Simulation summary

Within LDA, NiRu2Ga3 (P-3m1) (remark: doubtful: it includes the strain energy of another functional's geometry) is found to have an energy of mixing from RuGa and NiGa in the Pm-3m structure of -36.45 meV/atom.